Calculated properties

Calculations on Ta2I in C2/m, monoclinic with DFT-PBEsol (remark: without LO-TO splitting) yield a top optical phonon of 179 cm⁻¹.